Simulation summary

According to GGA-PBEsol, Al<sub>3</sub>Sc(111) / SiO<sub>2</sub>(0001) α-quartz (O-terminated) coincidence interface containing interstitial B (one solute atom per 0.87 nm², with SiO<sub>2</sub> strained 1.7% and 1.7% to fit a 3:4 surface-cell match at 30° rotation) (remark: not checked against measurements; an idealized interface, with no sites tried inside the SiO2; the partner has distorted; depends on the coverage, as the displaced atoms near their own image; may depend strongly on the coverage; a lower structure may exist) has an interstitial segregation energy from bulk Al<sub>3</sub>Sc at the lowest-energy segregation site (negative if exothermic) of -1.84 eV.
According to GGA-PBEsol, interstitial N at the coincidence interface of Al3Sc(111) with N-terminated wurtzite AlN(000-1) (one solute atom per 1.16 nm², with AlN strained 3.2% and 3.2% to fit a 4:13 surface-cell match at 13.9° rotation) (remark: not checked against measurements; an idealized interface, with no sites tried inside the AlN) has an interstitial segregation energy from bulk Al<sub>3</sub>Sc at the lowest-energy segregation site (negative if exothermic) of -1.28 eV.